Calculated properties

The reaction Si-C + H2O → Si-OH + H-C of one molecule with one Si-C bond in hydrogenated amorphous SiCN with 39 atomic percent hydrogen (simulated as Si36N22C28H54) (after reaction at a single typical site (originally: bond length 1.89 Å, attacked Si with 3 N and 1 C neighbors, departing C with 2 H and 2 Si at 107°, 110° and 115° to the bond)) was studied in r²SCAN+rVV10 (remark: the glass is a bond-switching model), where its interatomic distance from the attacked Si center to the leaving-group C equals 3.31 Å, its Si(attacked)–O(molecule) distance equals 1.65 Å, its distance between the O of the molecule and the transferred H equals 2.36 Å and its C···H distance (leaving atom to transferred atom) equals 1.09 Å.